{"compound": "YCuO3", "space_group": "Pbcm", "method": "DFT (r2SCAN)", "electron effective mass along c [m0]": 1.1, "me* along a [m0]": 9.0, "electron effective mass along b [m0]": 18}
{"compound": "VFe3Si2", "space_group": "P-3m1", "method": "DFT (r2SCAN)", "remark": "metallic, and in good metals electrons carry most of the heat", "ratio of bulk to shear moduli (K/G)": 1.67, "longitudinal sound velocity [km s⁻¹]": 7.79, "S-wave velocity VS [km s⁻¹]": 4.49, "average sound speed v_avg [km s⁻¹]": 4.99, "Debye temperature [K]": 673, "theoretical minimum κL [W/m-K]": 1.9}
{"compound": "Ta7Fe6", "space_group": "R-3m", "method": "DFT (r2SCAN)", "average Bader charge of Ta [e]": 0.48, "average Bader charge of Fe [e]": -0.56}
{"compound": "Sc2RuSnC", "space_group": "P4/mmm", "method": "DFT (r2SCAN)", "reflectivity at 450 nm [%]": 46, "reflectivity at 550 nm [%]": 43, "reflectivity at 633 nm [%]": 46, "reflectivity at 650 nm [%]": 47}
{"compound": "CeNiGe", "space_group": "P63/mmc", "method": "DFT (r2SCAN)", "Ni-site Vzz [×10²¹ V/m²]": 6.56, "asymmetry parameter of the electric field gradient at Ni": 0.02, "abs(CQ) for Ni [MHz]": 25.7, "position of the highest-frequency peak in the nickel NQR spectrum [MHz]": 12.8, "Ge-site Vzz [×10²¹ V/m²]": 2.08, "asymmetry parameter of the electric field gradient at Ge": 0.07}
{"compound": "RbFeNbSe3", "space_group": "P21/m", "method": "DFT (r2SCAN)", "separation of the two highest valence bands in the VBM spin channel [eV]": 0.23}
{"compound": "La3Ag4Zn2", "space_group": "C2/m", "method": "DFT (r2SCAN)", "nearest-neighbour bond length d(Ag–Zn) [angstrom]": 2.67, "nearest-neighbour bond length d(La–Zn) [angstrom]": 3.26, "nearest-neighbour bond length d(La–Ag) [angstrom]": 3.27}
{"compound": "nickel(II) chromite (NiCr2O4)", "space_group": "I41/amd", "method": "r2SCAN+U", "me* [m0]": 2.90}
{"compound": "Y2Au3InAl4", "space_group": "P-4m2", "method": "DFT (r2SCAN)", "N(EF) [per eV per atom]": 0.31}
{"compound": "PbBi2Ta2O9", "space_group": "Cmcm", "method": "DFT (r2SCAN)", "Pb-site Vzz [×10²¹ V/m²]": 10.8, "asymmetry parameter of the electric field gradient at Pb": 0.99, "Bi-site Vzz [×10²¹ V/m²]": -43.4, "asymmetry parameter of the electric field gradient at Bi": 0.18, "abs(CQ) for Bi [MHz]": 442, "position of the highest-frequency peak in the bismuth NQR spectrum [MHz]": 73.5}
{"compound": "Ca3Fe2Si4O14", "space_group": "C2/c", "method": "r2SCAN+U", "single-crystal elastic constant C46 [GPa]": 24.2}
{"compound": "Ca2Pd5Al2Sn", "space_group": "P4/mbm", "method": "DFT (r2SCAN)", "volume-normalised absorption cross-section of a small spherical particle in water over 400–700 nm [μm²/μm³]": 26, "volume-normalised absorption cross-section of a small spherical particle in water over 700–1350 nm [μm²/μm³]": 5.1}
{"compound": "CaCoAgP", "space_group": "P4/nmm", "method": "DFT (r2SCAN)", "cobalt 3d occupation number per atom": 8.0, "mean energy of the filled cobalt 3d states measured from the Fermi level [eV]": -2.24, "silver 4d occupation number per atom": 9.9, "mean energy of the filled silver 4d states measured from the Fermi level [eV]": -4.88, "phosphorus 3p occupation number per atom": 4.1, "mean energy of the filled phosphorus 3p states measured from the Fermi level [eV]": -4.34}
{"compound": "Gd3N2S", "space_group": "P-3m1", "method": "DFT (r2SCAN)", "ħω_p (intraband, unscreened) [eV]": 3.70, "minimum principal-axis bare plasma energy ħω_p,min [eV]": 1.75, "ħω of the lowest plasmon [eV]": 1.68, "onset of interband transitions [eV]": 0.56, "transparency window width above the plasmon energy [eV]": 0.00, "solar-weighted absorptance of an optically thick sample [%]": 62}
{"compound": "Y5Au4In", "space_group": "P4/mmm", "method": "DFT (r2SCAN)", "yttrium 4d occupation number per atom": 2.1, "mean energy of the filled yttrium 4d states measured from the Fermi level [eV]": -2.53, "gold 5d occupation number per atom": 9.6, "mean energy of the filled gold 5d states measured from the Fermi level [eV]": -5.04, "indium 5s occupation number per atom": 1.2, "mean energy of the filled indium 5s states measured from the Fermi level [eV]": -5.81}
{"compound": "Rb2NpBr4Cl2", "space_group": "C2/m", "method": "r2SCAN+U", "absolute local spin moment on Np including SOC [μB]": 2.74}
{"compound": "MnTi2S6", "space_group": "P-3m1", "method": "r2SCAN+rVV10", "Mn magnetic moment [μB]": 3.04}
{"compound": "ErOCl", "space_group": "R-3m", "method": "r2SCAN+rVV10", "nearest-neighbour bond length d(Er–O) [angstrom]": 2.23, "nearest-neighbour bond length d(Er–Cl) [angstrom]": 2.75}
{"compound": "Y2CoSi", "space_group": "Amm2", "method": "DFT (r2SCAN)", "N(EF) [per eV per atom]": 0.65}
{"compound": "Sr3Ca3Ag4", "space_group": "Amm2", "method": "DFT (r2SCAN)", "remark": "metallic, and in good metals electrons carry most of the heat", "ratio of bulk to shear moduli (K/G)": 2.39, "longitudinal sound velocity [km s⁻¹]": 3.29, "S-wave velocity VS [km s⁻¹]": 1.70, "average sound speed v_avg [km s⁻¹]": 1.91, "Debye temperature [K]": 179, "theoretical minimum κL [W/m-K]": 0.37}
{"compound": "Sm2Hf2O5S2", "space_group": "I4/mmm", "method": "DFT (r2SCAN)", "ΔHf [eV atom⁻¹]": -3.41}
{"compound": "KWO(P2O7)", "space_group": "P21/c", "method": "hybrid DFT (HSE06)", "calculated band gap [eV]": 2.91}
{"compound": "NiAlS2", "space_group": "I212121", "method": "DFT (r2SCAN)", "effective density of states in the valence band at 300 K [per cm³]": 1.4e+19, "separation of the two highest valence bands in the VBM spin channel [eV]": 0.67, "depth of the opposite-spin valence-band top below the VBM [eV]": 0.66}
{"compound": "NbPOCl8", "space_group": "Pnma", "method": "r2SCAN+rVV10", "nearest-neighbour bond length d(P–O) [angstrom]": 1.48, "nearest-neighbour bond length d(P–Cl) [angstrom]": 1.97, "nearest-neighbour bond length d(Nb–O) [angstrom]": 2.18, "nearest-neighbour bond length d(Nb–Cl) [angstrom]": 2.28}